Computed values

gas-phase reaction Ir(iPr-amd)(cod) → Ir(cod) + iPr-amd, cod: 1,5-cyclooctadiene, iPr-amd: N,N'-diisopropylacetamidinato
functional: ωB97M-V//PBE0-D3(BJ)
remark: not checked against measurements
DH_298 (bond dissociation enthalpy): 469.2 kJ mol⁻¹
G(products) − G(reactants) at 298 K and 1 bar: 401 kJ mol⁻¹
G(products) − G(reactants) at 500 K and 1 bar: 352 kJ mol⁻¹
G(products) − G(reactants) at 700 K and 1 bar: 303 kJ mol⁻¹

gas-phase reaction HfCp2(OMe)2 → HfCp2(OMe) + OMe
functional: CCSD(T)//PBE0-D3(BJ)
remark: not checked against measurements
DH_298 (bond dissociation enthalpy): 427.1 kJ mol⁻¹

gas-phase reaction ZnMe(OSiMe3) → ZnMe + OSiMe3
functional: ωB97M(2)//PBE0-D3(BJ)
remark: not checked against measurements
DH_298 (bond dissociation enthalpy): 457.9 kJ mol⁻¹

gas-phase reaction Ga(thd) → Ga + thd, thd: 2,2,6,6-tetramethyl-3,5-heptanedionato
functional: PBE0-D3(BJ)
remark: not checked against measurements
DH_298 (bond dissociation enthalpy): 420.8 kJ mol⁻¹
reaction entropy ΔSr (298 K, 1 bar): 159 J/(mol K)